First-principles data

formula, symmetry, theory, formation energy [eV per atom]
BaLaGaO4, "P2_12_12_1, No. 19", r²SCAN, -2.99